- Au(001) bonded to AlN(11−20) (wurtzite type): r2SCAN+rVV10 separation between the metal and substrate slabs 2.08 Å
- Ru(0001) bonded to MgCO3(10−14) (calcite type): r2SCAN+rVV10 separation between the metal and substrate slabs 2.30 Å
- Re(0001) bonded to PdCoO2(01−12) (delafossite type): r2SCAN+rVV10 separation between the metal and substrate slabs 1.80 Å
- Co(0001) bonded to SrMoO4(112) (scheelite type): r2SCAN+rVV10 separation between the metal and substrate slabs 1.39 Å
- Cu(111) bonded to YAlO3(100) (orthorhombic perovskite type): r2SCAN+rVV10 separation between the metal and substrate slabs 2.03 Å
- Ir(001) on MoSi2(001) (molybdenum disilicide structure): r2SCAN+rVV10 separation between the metal and substrate slabs 1.63 Å
- TiAl(101) bonded to LaOCl(001) (matlockite type): r2SCAN+rVV10 separation between the metal and substrate slabs 2.07 Å
- NiAl(110) on LiTaO3(10−10) (lithium niobate structure): r2SCAN+rVV10 separation between the metal and substrate slabs 1.87 Å
- Co(0001) bonded to Li2SiO3(100) (lithium metasilicate type): r2SCAN+rVV10 separation between the metal and substrate slabs 2.37 Å
- Rh(111) on ZnTiO3(0001) (ilmenite structure): r2SCAN+rVV10 separation between the metal and substrate slabs 1.96 Å
- Ni(001) bonded to ZnF2(100) (rutile type): r2SCAN+rVV10 separation between the metal and substrate slabs 1.48 Å
- TiAl(101) bonded to PtCoO2(01−12) (delafossite type): r2SCAN+rVV10 separation between the metal and substrate slabs 1.60 Å
- Cu(001) bonded to C(110) (diamond structure): r2SCAN+rVV10 separation between the metal and substrate slabs 1.71 Å
- Al(001) bonded to CoSi(110) (FeSi type): r2SCAN+rVV10 separation between the metal and substrate slabs 1.28 Å
- Pd(001) bonded to LaGaO3(100) (orthorhombic perovskite type): r2SCAN+rVV10 separation between the metal and substrate slabs 1.69 Å
- Y(0001) bonded to Pd2Si(11−21) (Fe2P type): r2SCAN+rVV10 separation between the metal and substrate slabs 2.04 Å
- Sb(0001) on HfSiO4(101) (zircon structure): r2SCAN+rVV10 separation between the metal and substrate slabs 2.73 Å
- CuPd(110) bonded to HfO2(101) (tetragonal zirconia structure): r2SCAN+rVV10 separation between the metal and substrate slabs 1.70 Å
- Pd(001) bonded to PbWO4(101) (scheelite type): r2SCAN+rVV10 separation between the metal and substrate slabs 2.07 Å
- Cu(111) on KBr(001) (rock salt structure): r2SCAN+rVV10 separation between the metal and substrate slabs 2.95 Å
- Co(0001) bonded to Li2O(111) (antifluorite type): r2SCAN+rVV10 separation between the metal and substrate slabs 2.52 Å
- Ti(0001) bonded to Al-terminated V2AlC(0001) (211 MAX type): r2SCAN+rVV10 separation between the metal and substrate slabs 2.29 Å
- Co(0001) bonded to Li2CO3(001) (zabuyelite type): r2SCAN+rVV10 separation between the metal and substrate slabs 2.67 Å
- La(111) on BN(0001) (layered boron nitride structure): r2SCAN+rVV10 separation between the metal and substrate slabs 3.77 Å
- Fe(110) on ReO3(110) (rhenium trioxide structure): r2SCAN+rVV10 separation between the metal and substrate slabs 1.14 Å
- Au(001) on TiO2(101) (rutile structure): r2SCAN+rVV10 separation between the metal and substrate slabs 2.13 Å
- Rh(111) on Sc2Si2O7(110) (thortveitite structure): r2SCAN+rVV10 separation between the metal and substrate slabs 2.05 Å
- Ir(111) on LaAlO3(10−10) (rhombohedral perovskite structure): r2SCAN+rVV10 separation between the metal and substrate slabs 1.98 Å
- Ir(111) on C(110) (diamond structure): r2SCAN+rVV10 separation between the metal and substrate slabs 1.90 Å
- Cu(111) on Y2Si2O7(110) (thortveitite structure): r2SCAN+rVV10 separation between the metal and substrate slabs 2.10 Å
- Rh(111) bonded to Ta3N5(110) (pseudobrookite type): r2SCAN+rVV10 separation between the metal and substrate slabs 1.69 Å
- Pt(111) on SrO-ended SrTiO3(001) (cubic perovskite structure): r2SCAN+rVV10 separation between the metal and substrate slabs 2.42 Å